Simulation summary

At the RPBE on r2SCAN geometries level, one impact of a neutral 25 eV Ar atom on β-Si3N4(0001) surface with 6.0 OH/nm² and 6.0 NH/nm² (incident along the normal, on a line that passes 1.51 Å from H 1.1 Å above the top and 0.44 Å from H 0.5 Å above the top, slab at 0 K, at the moment of the greatest force on the projectile) (remark: not checked against measurements; one trajectory, not a mean) shows a potential energy relative to the slab at rest and the projectile at infinity of 10.42 eV. At the HSE06 level, an As vacancy near the interface of pseudomorphic In0.5Ga0.5P on GaAs(001) (7.7 Å into the GaAs from interface 1, at a site bonded to 4 Ga) (remark: one site in one model; this method missed its lab check; includes rebonding) shows a mass-weighted structural difference between the equilibrium geometries in charge states +1 and -1 of 14.2 amu^½ Å.